Computed values

At the GGA-PBEsol level, tetragonal BaMgIn3 (I-4m2, #119) shows a c-axis resistivity–mean free path product of 36.34 10⁻¹⁶ Ω m².

According to r²SCAN, trigonal B3PAsSb (P3m1, #156) (at 2 GPa) has a min. optical phonon freq. at Γ (imag. as negative) of 107.5 cm-1, a κl,avg (300 K) of 200.7 W m-1 K-1, a κph(300 K) perpendicular to the c axis of 245.9 W m-1 K-1, a lattice thermal conductivity in the c direction at 300 K of 110.4 W m-1 K-1 and an average lattice thermal conductivity of the isotopically pure crystal at 300 K of 235.5 W m-1 K-1.

According to GGA-PBEsol, rhombohedral ordered Mg0.2Hg0.8Te (R3m, #160) has an E_form of -0.28 eV per atom.

At the r2SCAN+rVV10 level, trigonal HfSeTe (P3m1, #156) shows a min. optical phonon freq. at Γ (imag. as negative) of 91.35 cm-1.

According to GGA-PBEsol, chalcopyrite CuGaTe2 (-3% uniaxial strain along [110]) has an energy difference ΔE with respect to the unstrained lattice of 5.825 meV per atom and a uniaxial stress (+ tensile, − compressive) of -2.347 GPa.

According to r²SCAN, B11 TiCu (+1.5% biaxial strain in the (110) plane) has a lattice strain perpendicular to the (110) planes of -1.124 %.

According to r²SCAN, tetragonal SrTa2Si2C (P4/mmm, #123) (on the lattice of SrMo2Si2C) has a c-axis resistivity–mean free path product of 57.75 10⁻¹⁶ Ω m².

At the HSE level, trigonal NaBaLaCl6 (P3, #143) shows an E_form of -2.53 eV per atom.

According to PET-OMat-S (machine-learned potential), trigonal LaMnNbO6 (P312, #149) has a B0 of 136 GPa.

At the GGA-PBEsol level, rhombohedral GaBP2 (R3m, #160) (+2% biaxial strain in the (0001) plane) shows a min. optical phonon freq. at Γ (imag. as negative) of 124.5 cm-1, a κl,avg (300 K) of 37.95 W m-1 K-1, a κph(300 K) perpendicular to the c axis of 37.56 W m-1 K-1, a lattice thermal conductivity in the c direction at 300 K of 38.74 W m-1 K-1 and an average lattice thermal conductivity of the isotopically pure crystal at 300 K of 40.63 W m-1 K-1.

According to GGA-PBEsol, monoclinic KRbLaYTe2S2 (P2/m, #10) has a B0 of 32 GPa.

At the optB88-vdW level, trigonal Ag2GaAl2 (P-3m1, #164) shows a computed energy gap of 0.00 eV.

According to r2SCAN+D3(BJ), orthorhombic ordered In0.25Ga0.75Sb0.25As0.75 (Amm2, #38) (at 0.5 GPa) has a mean atomic volume of 25.1 Å3/atom.

According to GGA-PBEsol, orthorhombic ordered KBr0.75Cl0.25 (Imm2, #44) has a static dielectric constant κ of 4.1.

At the r²SCAN level, tetragonal FeIr3 (P4/mmm, #123) (+2.25% biaxial strain in the (001) plane) shows a mean atomic volume of 14.1 Å3/atom.

At the PET-OMAD-S+D3(BJ) (machine-learned potential) level, monoclinic InAsS3 (C2/m, #12) (on the lattice of InSbS3) (remark: without LO-TO splitting) shows a maximum zone-center phonon frequency (no LO-TO splitting) of 325 cm-1.

According to HSE, hexagonal MgO (P6_3/m, #176) (remark: doubtful: it includes the strain energy of another functional's geometry) has an E_form of -2.63 eV per atom. When MgO (periclase, Fm-3m) is measured, the formation enthalpy is -3.1181 eV/atom (298 K, coarse crystals).

At the LDA level, tetragonal MoAs (P4/nmm, #129) shows a density of states N(E) averaged over approximately EF ± 0.2 eV of 0.555 states/eV per atom, a mean Fermi speed of 5.171 10⁵ m/s, an unscreened plasma energy averaged over polarisation directions of 5.695 eV, an ab-plane unscreened plasma frequency of 5.935 eV, a c-axis Drude plasma frequency of 5.183 eV and a ρ × λ (directional average) of 9.385 10⁻¹⁶ Ω m².

At the r²SCAN level, tetragonal PbHg2MgTe4 (I-4, #82) shows a min. optical phonon freq. at Γ (imag. as negative) of 18.68 cm-1.

At the HISS level, InGaAsP (P-4m2) (+0.75% uniaxial strain along [001]) shows a mean atomic volume of 23.8 Å3/atom.

At the r²SCAN level, hexagonal La2Cu2I (P-6m2, #187) shows a density of states N(E) averaged over approximately EF ± 0.2 eV of 0.680 states/eV per atom, an unscreened plasma energy averaged over polarisation directions of 2.627 eV, an ab-plane unscreened plasma frequency of 3.175 eV, a ρ × λ (directional average) of 25.78 10⁻¹⁶ Ω m² and a product of resistivity and electron mean free path in the ab plane of 17.76 10⁻¹⁶ Ω m².

According to rMS-RPBEl, YScAu2O6 (P2/m) (remark: doubtful: it includes the strain energy of another functional's geometry) has an E_form of -1.65 eV per atom.

According to r²SCAN, trigonal CsLiGeF6 (P312, #149) (+3% biaxial strain in the (0001) plane, other dimensions held) (remark: without LO-TO splitting) has a maximum zone-center phonon frequency (no LO-TO splitting) of 601 cm-1.

According to HSEsol, orthorhombic ScSn2 (Cmcm, #63) (remark: without LO-TO splitting) has a maximum zone-center phonon frequency (no LO-TO splitting) of 232 cm-1.